Calculated properties

low-density amorphous InGaZnO4 (5.53 g/cm³), In atom (neighbours O at 2.06, 2.10 and 2.16 Å; nearest metal In at 3.28 Å; 2.38 Å from the defect) with the most spin in its sphere at an O vacancy (charge +1; the missing O was bonded to 3 In and 1 Ga; nearest metals Ga at 2.2 Å, In at 2.3 Å, In at 2.4 Å, In at 2.8 Å and In at 3.0 Å) | LAK on r2SCAN geometries (remark: not checked against measurements; a learned potential made the glass; the isotropic part lacks core polarization; this form is never the stable one in HSE06) | isotropic hyperfine constant A_iso of ¹¹⁵In: 5432 MHz | principal ¹¹⁵In hyperfine coupling constant of least magnitude: 5324 MHz | ¹¹⁵In hyperfine coupling tensor principal component (intermediate in magnitude): 5329 MHz | strongest principal hyperfine coupling to the indium-115 nucleus: 5643 MHz